WMo2O8, neutral oxygen-site vacancy (2-fold site) in a sheet, 33-atom host supercell, chemical potentials taken from the elemental phases
functional: DFT-r2SCAN
energy of formation: 4.74 eV

Sr2PdAuIn4 (#38), (010) slab, 11.4 Å slab
functional: BEEF-vdW
electron work function: 3.73 eV

BaSr2Ru3O9 (#160)
functional: DFT-PBEsol
DOS within ~0.4 eV of E_F: 0.585 states/eV per atom

Co4Ni3 (#176), (0001) slab, 9.9 Å slab
functional: DFT-HSE06
remark: doubtful: it includes the strain energy of another functional's geometry
surface energy per unit area: 1.56 J/m²

KIBr2 (#166), (11-20) slab, 7.9 Å slab
functional: DFT-PBEsol
IP: 5.69 eV

Te4As3PS2 (#8)
functional: rVV10
hole effective mass (harmonic mean over directions): 0.252 m_e
arithmetic mean of the Voigt and Reuss shear moduli: 18.06 GPa
Hill-averaged Young's modulus: 43.47 GPa
highest Γ-point phonon frequency of the simulation cell: 270.8 cm-1
energy of mixing ΔE_mix (reference states: Te2As2S and Te2P2S, both in space group R-3m): 0.879 meV atom⁻¹
Poisson's ratio (Hill): 0.204

Au2In2Bi (#36), (100) slab, 6.4 Å slab
functional: r²SCAN+SOC
electron work function: 4.21 eV

A15 V3Ge (#223), substitutional tin impurity at the germanium site, 1-in-8 replacement
functional: HSE12s
DOS within ~0.4 eV of E_F: 0.811 states/eV per atom

ZrHf2S (#63)
functional: DFT-PBEsol
computed E_gap: 0.00 eV

1T-NbS2 (P-3m1), Ru substituting for Nb, 1 in 9
functional: rev-vdW-DF2
remark: doubtful: it includes the strain energy of another functional's geometry
ΔE_sub: 1.79 eV

AgInTe2 (I-42d), Se substituting for Te, 1 in 16
functional: DFT-r2SCAN
length of lattice vector a: 6.532 Å
cell parameter along the c axis: 12.66 Å
⟨d⟩ from the doped site to its 4 NNs: 2.669 Å
ΔV/V (per-atom volumes): -1.184 %

Hf3NiC (#63)
functional: PET-MAD-S 1.6 (machine-learned potential)
volume: 16.0 A^3/atom